First-principles data

At the HSE06 ΔSCF on r2SCAN+rVV10 geometries level, a C atom (bonded to 3 H and N; C-N 1.45 Å; one of 6 alike) of intact adsorbed Hf(NMe2)4 on hydroxylated MgO(111), with 13.1 bridging OH per nm² (coverage 1.09 per nm²) (remark: its lab check passed, but had no case like this) shows a C 1s core-level binding energy (CLBE, from the surface's pre-adsorption vacuum level, aligned to one measured peak) of 289.07 eV. According to r2SCAN on HSE06 geometries, F on O's site next to F on O's site in α-Al2O3 [R-3c] (charge +1, spin 1/2, about C2 symmetry, nucleus: O with 4 Al at 1.86 to 1.99 Å, 1.99 Å from the atom with the most spin) (remark: this charge is never the stable one; in a test radical the isotropic part was over 25% off the all-electron value) has a ¹⁷O hyperfine coupling (Axx + Ayy + Azz)/3 of -171 MHz and an anisotropic part b of the ¹⁷O hyperfine interaction (A∥ = a_iso + 2b) of -13.1 MHz. At the rev-vdW-DF2 level, the band of the Si-O stretch of OH bonded to Si (mixed with the bend of OH bonded to Si; motion of the slab's own bonds; the higher in wavenumber of 2 such; 2 modes per cell) at the reacting site after the step O-H* + SiMe3(OMe) → O-SiMe2(OMe)* + CH4 on alpha-cristobalite SiO2 (101) surface carrying 4.9 × 10¹⁴ single silanols/cm² (in-plane cell area of 1.6 nm²) (remark: the product may have lower forms) shows an avg. bond length (stretching bonds) of 1.630 angstrom. According to PBEsol on HSE06 geometries, a regular C-C bond with added NH (charge +1; spin moment 1 μB; 0.1 Å into the 4H-SiC from the interface at the Si face (0001) of 4H-SiC; nearest its centre are C at 0.8 Å, N at 0.9 Å and H at 1.3 Å) in a stack of 4H-SiC with SiO2 films on its polar faces (model 4) (remark: atoms' shifts narrowly missed their lab check; one small model of the interface; a bond of the stack has broken; the named bond stays whole, and another breaks) has an initial-state Si 2p XPS shift produced by the defect at a single atomic site 3.8 Å from its center of 0.54 eV and an initial-state Si 2p XPS shift produced by the defect at a single atomic site 4.2 Å from its center of 0.53 eV.